First-principles data

Ru on Ti sites of the (131) twin boundary in the C54 polymorph of TiSi2 (solute loading 1.37 atoms nm⁻², a the shortest axis, c the longest) was studied in r2SCAN meta-GGA, where its shortest ruthenium-silicon distance equals 2.43 Å, its q_Bader(Ru solute) equals -0.89 e and its expansion normal to the boundary relative to the clean boundary equals 0.04 Å. Within r2SCAN meta-GGA, a C11b MoSi2 bicrystal with Ru-for-Mo substitution at its (112)[1-10] symmetric tilt boundary (boundary loaded with 4.89 solute atoms per nm²) is found to have a shortest ruthenium-silicon distance of 2.46 Å, a shortest ruthenium-molybdenum distance of 3.06 Å, a q_Bader(Ru solute) of -0.72 e and an expansion normal to the boundary relative to the clean boundary of 0.00 Å.